{"compound": "wurtzite AlN", "space_group": "P63mc", "system": "Mo on Al's site, charge -1, spin 2, about C1 symmetry, nucleus: N with 3 Al at 1.86 Å and 1 Mo at 2.12 Å, 2.12 Å from the atom with the most spin", "method": "r²SCAN on HSE06 geometries", "¹⁴N NQCC [MHz]": 0.69, "Voronoi atomic spin population ρ [electrons]": 0.127}
{"compound": "h-BN", "system": "complex of aluminum substituting for boron and a boron antisite on the nitrogen site, at the measured lattice, charge +3, spin 1/2, about Cs symmetry, nucleus: N with 3 B at 1.43 to 1.49 Å, 3.17 Å from the atom with the most spin, mean of 2 alike", "method": "r²SCAN on HSE06 geometries", "¹⁴N NQCC [MHz]": 0.93, "Voronoi atomic spin population ρ [electrons]": 0.024}
{"compound": "beta-Si3N4", "system": "palladium substituting for silicon, charge -2, spin 1, about Cs symmetry, nucleus: N with 2 Si at 1.65 Å and 1 Pd at 2.06 Å, 2.06 Å from the atom with the most spin", "method": "r²SCAN on HSE06 geometries", "¹⁴N NQCC [MHz]": -2.17, "Voronoi atomic spin population ρ [electrons]": 0.186}
{"compound": "wurtzite GaN", "space_group": "P6_3mc", "system": "complex of lithium substituting for gallium and zinc substituting for gallium, charge -1, spin 1, about Cs symmetry, nucleus: N with 3 Ga at 1.95 Å and 1 Li at 2.28 Å, with the most spin", "method": "r²SCAN on HSE06 geometries", "¹⁴N NQCC [MHz]": 3.41, "Voronoi atomic spin population ρ [electrons]": 0.670}
{"compound": "C", "space_group": "Fd-3m", "system": "complex of nitrogen on a lattice site and silicon on a lattice site, charge 0, spin 1/2, about Cs symmetry, nucleus: N with 2 C at 1.44 Å and 1 Si at 1.65 Å, part of the defect, 2.04 Å from the atom with the most spin", "method": "hybrid DFT (HSE06)", "remark": "the sign means little, as η is near 1", "¹⁴N NQCC [MHz]": -4.09, "ηQ": 0.94}
{"compound": "hexagonal La2O3", "space_group": "P-3m1", "system": "N on O's site next to N on O's site, charge +1, spin 1/2, on the O site with 6 La at a mean 2.73 Å and the O site with 4 La at a mean 2.39 Å, about Cs symmetry, nucleus: N with 1 N at 1.36 Å and 6 La at 2.65 to 2.94 Å, part of the defect and with the most spin", "method": "r²SCAN on HSE06 geometries", "remark": "this charge is never the stable one", "¹⁴N NQCC [MHz]": -3.27, "Voronoi atomic spin population ρ [electrons]": 0.458}
{"compound": "HfO2", "space_group": "Pca2_1", "system": "complex of nitrogen substituting for oxygen and nitrogen substituting for oxygen, charge +1, spin 1/2, on the O site with 3 Hf at a mean 2.10 Å and the O site with 3 Hf at a mean 2.10 Å, about C1 symmetry, nucleus: N with 1 N at 1.37 Å and 4 Hf at 2.17 to 2.90 Å, part of the defect, 1.37 Å from the atom with the most spin", "method": "PBEsol on HSE06 geometries", "remark": "the electron may be partly the host's own; the sign means little, as η is near 1", "¹⁴N NQCC [MHz]": -3.34}
{"compound": "wurtzite ZnO", "space_group": "P6_3mc", "system": "complex of nitrogen substituting for oxygen and sulfur substituting for oxygen, charge 0, spin 1/2, about Cs symmetry, nucleus: N with 4 Zn at 1.97 to 1.98 Å, part of the defect and with the most spin", "method": "r²SCAN on HSE06 geometries", "¹⁴N NQCC [MHz]": 4.22, "Voronoi atomic spin population ρ [electrons]": 0.606}
{"compound": "sinoite (Si2N2O)", "system": "complex of aluminum substituting for silicon and fluorine substituting for oxygen, charge -1, spin 1/2, about C1 symmetry, nucleus: N with 3 Si at 1.72 to 1.75 Å, 1.75 Å from the atom with the most spin", "method": "r²SCAN on HSE06 geometries", "remark": "this charge is never the stable one", "¹⁴N NQCC [MHz]": -2.30, "Voronoi atomic spin population ρ [electrons]": 0.022}
{"compound": "sapphire (Al2O3)", "system": "complex of fluorine substituting for oxygen and nitrogen substituting for oxygen, charge +1, spin 1/2, about C1 symmetry, nucleus: N with 4 Al at 1.88 to 2.10 Å, part of the defect and with the most spin", "method": "r²SCAN on HSE06 geometries", "¹⁴N NQCC [MHz]": 5.89, "Voronoi atomic spin population ρ [electrons]": 0.800}
{"compound": "hexagonal GeO2", "system": "complex of nitrogen substituting for oxygen and yttrium substituting for germanium, charge +1, spin 1/2, about C1 symmetry, nucleus: N with 1 O at 1.33 Å, 1 Ge at 1.89 Å and 1 Y at 2.37 Å, part of the defect and with the most spin", "method": "DD-PBE0 on HSE06 geometries", "remark": "a lower, rearranged state exists; the sign means little, as η is near 1", "¹⁴N NQCC [MHz]": -4.58}
{"compound": "hafnon (HfSiO4)", "system": "complex of aluminum substituting for silicon and nitrogen substituting for oxygen, charge +1, spin 1/2, about C1 symmetry, nucleus: N with 1 O at 1.43 Å, 1 Al at 1.94 Å and 1 Hf at 2.15 Å, part of the defect and with the most spin", "method": "r²SCAN on HSE06 geometries", "remark": "this charge is never the stable one", "¹⁴N NQCC [MHz]": -7.72, "Voronoi atomic spin population ρ [electrons]": 0.813}